DFT results

[HSE06] bixbyite In2O3 (Ia-3, No. 206), P at the O position (P(O)), charge +2, spin 1/2, about C1 symmetry, nucleus: In with 5 O at 2.09 to 2.22 Å and 1 P at 2.64 Å, 2.64 Å from the atom with the most spin (remark: this charge is never the stable one; the isotropic part lacks core polarization): principal ¹¹⁵In hyperfine coupling constant of smallest magnitude = 30.3 MHz, indium-115 hyperfine tensor eigenvalue with the second-largest absolute value = 32.6 MHz, largest-magnitude principal component of the indium-115 hyperfine interaction = 75.0 MHz